Simulation summary

[HSE06] ordered PbHgSe1.75S0.25 (P3m1): E_mix (ref. PbHgS2 and PbHgSe2, both P3m1) = 5.969 meV/atom
[PET-MAD-S 1.6 (machine-learned potential)] PbHgSeS (Pm): E_mix (ref. PbHgS2 and PbHgSe2, both P3m1) = 4.118 meV/atom